Calculated properties

| crystal | system | theory | remark | log10 of the relative uptake rate on Mo(110) versus SiO2 at 150 °C | log10 of the relative uptake rate on Mo(110) versus SiO2 at 250 °C | log10 of the relative uptake rate on Mo(110) versus SiO2 at 350 °C |
|---|---|---|---|---|---|---|
| bare Mo(110) versus amorphous SiO2 with 4.1 OH per nm² | initial uptake of Mo(CO)6 after the inhibitor benzotriazole (100 Pa; a layer with a one-molecule gap in each cell wherever it stays), precursor at 10 Pa | transition-state theory on rev-vdW-DF2//r2SCAN+rVV10 (no better than guessing on published processes) | this method missed its lab check on sticking probabilities; first steps on ideal surfaces, not a film's selectivity; one patch of a glass that a learned potential made; the slab has a lower form; this approach missed its lab check on selectivity; uptake on Mo(110) may be too high; uptake on SiO2 may be too low | 14.5 | 12.4 | 11.0 |